Task: estimate the r²SCAN with semicore states result for an O atom (bonded to 2 In and 1 Ga at 1.85 to 2.14 Å) in amorphous InGaZnO4 of low density (4.75 g/cm³) (defect-free, quenched sample 5) (remark: such values missed their lab check; a learned potential made the glass).
Answer: ¹⁷O NMR quadrupolar coupling parameter C_Q 3.29 MHz